{"formula": "t-ZrO2 (100) slab in vacuum (P42/nmc, 8 cation layers)", "case": "indexing cell: 3.6 × 3.6 × 5.2 Å, supercell: 1×2, surfaces: bare", "xc": "r2SCAN+rVV10", "remark": "not checked against measurements; it may have no barrier to the lower form; only metastable", "cation interlayer distance d_1,2, counted from the higher-vacuum-level face [angstrom]": 1.494, "cation interlayer distance d_2,3, counted from the higher-vacuum-level face [angstrom]": 1.993, "cation interlayer distance d_3,4, counted from the higher-vacuum-level face [angstrom]": 1.696, "cation interlayer distance d_4,5, counted from the higher-vacuum-level face [angstrom]": 1.921, "cation interlayer distance d_5,6, counted from the higher-vacuum-level face [angstrom]": 1.644, "cation interlayer distance d_6,7, counted from the higher-vacuum-level face [angstrom]": 2.128}
{"formula": "unsupported 6-cation-layer (010) slab cleaved from ferroelectric o-Hf0.5Zr0.5O2 (Pca21)", "case": "alternating hafnium and zirconium planes, polar along c, strained +1.5% in both in-plane directions, both faces bare", "xc": "r2SCAN+rVV10", "remark": "not checked against measurements; it may have no barrier to the lower form; only metastable", "vertical distance from cation layer 1 to cation layer 2, counted from the surface and averaged over the upper and lower faces [angstrom]": 2.222, "vertical distance from cation layer 2 to cation layer 3, counted from the surface and averaged over the upper and lower faces [angstrom]": 2.679, "vertical distance from cation layer 3 to cation layer 4, counted from the surface and averaged over the upper and lower faces [angstrom]": 2.292}
{"formula": "freestanding HfO2 membrane with (010) faces and 6 cation layers, derived from the monoclinic P21/c polymorph", "case": "F substituted for O at 2 F per O, 2 O replaced per 26 Å² on each face", "xc": "r2SCAN+rVV10", "remark": "not checked against measurements", "vertical distance from cation layer 1 to cation layer 2, counted from the surface and averaged over the upper and lower faces [angstrom]": 2.608, "vertical distance from cation layer 2 to cation layer 3, counted from the surface and averaged over the upper and lower faces [angstrom]": 2.593, "vertical distance from cation layer 3 to cation layer 4, counted from the surface and averaged over the upper and lower faces [angstrom]": 2.592}